Computed values

formula & symmetry & method & remark & ΔH$_f$ [eV per atom] \\
\hline
Rh2In9 & P21/c & BEEF-vdW & doubtful: it includes the strain energy of another functional's geometry & -0.16 \\